Calculated properties

Crystal; Space group; Case; Theory; Remark; Result
HfZrO4; No. 7; N–F complex (N_{O}–F_{O}), polar orthorhombic phase, Hf and Zr in alternate (001) planes, charge +1, spin 1/2, on the O site with 1 Hf and 2 Zr at a mean 2.11 Å and the O site with 2 Hf and 1 Zr at a mean 2.11 Å, about C1 symmetry, nucleus: Zr with 6 O at 2.03 to 2.30 Å and 1 N at 2.22 Å, 2.22 Å from the atom with the most spin; PBEsol on HSE06 geometries; "this charge is never the stable one; the sign means little, as η is near 1"; quadrupolar coupling constant of ⁹¹Zr 15.8 MHz
monoclinic ZrO2; -; Ti atom occupying a Zr lattice site (Ti_{Zr}), charge -1, spin 1/2, about C1 symmetry, nucleus: Zr with 7 O at 2.06 to 2.29 Å, 3.43 Å from the atom with the most spin; DD-PBE0 on HSE06 geometries; not checked against measurements; quadrupolar coupling constant of ⁹¹Zr -20.4 MHz
zircon (ZrSiO4); -; vacancy–P complex (V_{Si}–P_{Si}), charge 0, spin 1/2, about Cs symmetry, nucleus: Zr with 8 O at 2.11 to 2.27 Å, 4.83 Å from the atom with the most spin; r2SCAN on HSE06 geometries; -; "quadrupolar coupling constant of ⁹¹Zr -15.1 MHz; net spin within the atom's Voronoi cell -0.001 electrons"
monoclinic HfO2; P21/c; Ti on Hf's site next to Zr on Hf's site, charge -2, spin 1, about C1 symmetry, nucleus: Zr with 7 O at 1.96 to 2.31 Å, part of the defect, 3.91 Å from the atom with the most spin; r2SCAN on HSE06 geometries; not checked against measurements; quadrupolar coupling constant of ⁹¹Zr -33.5 MHz